We ran DFT-r2SCAN on sodium strontium iron hydride (NaSrFeH6) (F-43m) and found that its shortest Fe–H bond length is 1.59 Å, its shortest Na–H bond length is 2.60 Å and its shortest Sr–H bond length is 2.60 Å.
When SrMg4Zn (Pmma) is calculated with DFT-r2SCAN, the elastic stiffness constant C44 is 31.8 GPa, the elastic stiffness constant C55 is 17.5 GPa and the elastic stiffness constant C66 is 42.5 GPa.
When intermetallic La2CuSn (P2_1/m) is calculated with DFT-r2SCAN, the shear modulus is 24.0 GPa, the Young's modulus E is 62.4 GPa, the Poisson's ratio is 0.30, the crystallographic density Dx is 6.54 g/cm³, the hydrostatic bulk modulus is 52.2 GPa and the universal elastic anisotropy index is 0.41.
When Li5BiSi2O8 (C2) is calculated with r2SCAN + spin-orbit coupling, the bandgap (r2SCAN, SOC included) is 2.55 eV.
When intermetallic Y3RuIn3Sn2 (P-62m) is calculated with DFT-r2SCAN, the shortest Ru–In bond length is 2.82 Å, the shortest Y–Ru bond length is 2.94 Å and the shortest In–Sn bond length is 2.97 Å.
When Mg2AlSbO6 (R3) is calculated with DFT-r2SCAN, the Vzz(Al) is 0.33 ×10²¹ V/m², the asymmetry parameter of the electric field gradient at Al is 0.00, the abs(CQ) for Al is 1.15 MHz, the maximum aluminum nuclear quadrupole resonance (NQR) frequency is 0.346 MHz, the Vzz(Sb) is 0.57 ×10²¹ V/m² and the asymmetry parameter of the electric field gradient at Sb is 0.00.
We ran DFT-r2SCAN on intermetallic NiPd3Sn2 (Ibam) and found that its C_abs/V of a small sphere in water (400–700 nm) is 19 μm²/μm³ and its C_abs/V of a small sphere in water (700–1350 nm) is 3.9 μm²/μm³.
When Eu2AtBr3 (P6_3mc) is calculated with r2SCAN+rVV10, the magnitude of the Eu spin magnetic moment with spin-orbit coupling is 6.87 μB and the total spin moment M_spin with spin–orbit coupling (SOC) is 13.96 μB per formula unit.